First-principles data

We ran DFT (r2SCAN) on the (10-1) surface of Ti2FeRu4RhB2 (space group P2/m) and found that its r²SCAN adsorption energy of H is -0.989 eV.
When the (130) surface of ZrCoZn (space group Cmcm) is calculated with DFT (r2SCAN), the r²SCAN adsorption energy of H is -1.08 eV.
We ran DFT (r2SCAN) on the (011) MnP-type palladium monogermanide surface (space group No. 62) and found that its r²SCAN adsorption energy of H is -0.17 eV, its OH adsorption energy (r2SCAN) is -0.40 eV and its E_ads(H) − E_ads(OH) (r²SCAN) is 0.23 eV.
When the (100) surface of CuNi2O4 (space group Fd-3m) is calculated with DFT (r2SCAN), the r²SCAN adsorption energy of H is -1.36 eV, the r²SCAN adsorption energy of Cl is -0.48 eV and the E_ads(H) − E_ads(Cl) (r2SCAN) is -0.87 eV.
We ran DFT (r2SCAN) on the (0001) HfTa3C2 surface (space group No. 164) and found that its r²SCAN adsorption energy of H is -1.468 eV.
We ran DFT (r2SCAN) on the (121) NiPt4 surface (space group No. 87) and found that its r²SCAN adsorption energy of H is -0.55 eV, its OOH adsorption energy (r2SCAN) is 3.472 eV and its E_ads(H) − E_ads(OOH) (r²SCAN) is -4.02 eV.
We ran DFT (r2SCAN) on the (112) Rh3Pt surface (space group No. 139) and found that its r²SCAN adsorption energy of H is -0.629 eV, its CO adsorption energy (r2SCAN) is -2.11 eV and its E_ads(H) − E_ads(CO) (r²SCAN) is 1.48 eV.
When the (112) Fe2MnAl surface (space group No. 139) is calculated with DFT (r2SCAN), the r²SCAN adsorption energy of H is -0.90 eV, the r²SCAN adsorption energy of S is -2.25 eV and the E_ads(H) − E_ads(S) (r2SCAN) is 1.35 eV.
When the (510) Fe7Ga3 surface (space group No. 12) is calculated with DFT (r2SCAN), the r²SCAN adsorption energy of H is -0.89 eV.
When the (010) BaMn3O6 surface (space group No. 12) is calculated with DFT (r2SCAN), the r²SCAN adsorption energy of H is -1.485 eV.
When the (110) ErCu2In surface (space group No. 225) is calculated with DFT (r2SCAN), the r²SCAN adsorption energy of H is -0.76 eV, the CH3 adsorption energy (r2SCAN) is 0.10 eV and the E_ads(H) − E_ads(CH3) (r²SCAN) is -0.87 eV.
When Pd4AlSi (space group Pmc21) (slab: large) is calculated with DFT (r2SCAN) (remark: −0.22 eV on another face), the r²SCAN adsorption energy of H is -0.63 eV.
When the (011) Mo4N3 surface (space group No. 44) is calculated with DFT (r2SCAN), the r²SCAN adsorption energy of H is -1.24 eV, the OH adsorption energy (r2SCAN) is -1.831 eV and the E_ads(H) − E_ads(OH) (r²SCAN) is 0.59 eV.
When the (112) Ir2ZrIn surface (space group No. 139) is calculated with DFT (r2SCAN), the r²SCAN adsorption energy of H is -0.775 eV.
When the (110) surface of MgRu2O6 (space group P42/mnm) (slab: large) is calculated with DFT (r2SCAN), the r²SCAN adsorption energy of H is -2.189 eV.
We ran DFT (r2SCAN) on the (210) MnPd2 surface (space group No. 62) and found that its r²SCAN adsorption energy of H is -0.53 eV, its r²SCAN adsorption energy of O is 0.03 eV and its E_ads(H) − E_ads(O) (r2SCAN) is -0.56 eV.